Calculated properties

## ordered Sn₀.₇₅Ge₀.₂₅O₂ in Immm, No. 71
PBEsol results
mean Ge–neighbor distance (6 nearest neighbors): 1.937 angstrom

## Ge3SiO8 in P2/m
r²SCAN results
mean Ge–neighbor distance (6 nearest neighbors): 1.883 angstrom

## TiGe₃O₈ in P2, No. 3
PBEsol results
mean Ge–neighbor distance (6 nearest neighbors): 1.908 angstrom
mean Ti–neighbor distance (6 nearest neighbors): 1.957 angstrom

## Ni₂PdPtSiGe₃ in Pm, No. 6
PBEsol results
mean Ge–neighbor distance (6 nearest neighbors): 2.480 angstrom
mean Si–neighbor distance (6 nearest neighbors): 2.453 angstrom

## SnGeSi₆O₁₆ in C2/m, No. 12
PBEsol results
mean Ge–neighbor distance (6 nearest neighbors): 1.902 angstrom
mean Sn–neighbor distance (6 nearest neighbors): 1.990 angstrom

## ZrGe₂SiO₈ in Pm, No. 6
r²SCAN results
mean Ge–neighbor distance (6 nearest neighbors): 1.903 angstrom
mean Zr–neighbor distance (6 nearest neighbors): 2.066 angstrom

## ordered Sn₀.₂₅Ge₀.₇₅O₂ in P2, No. 3
r²SCAN results
mean Ge–neighbor distance (6 nearest neighbors): 1.910 angstrom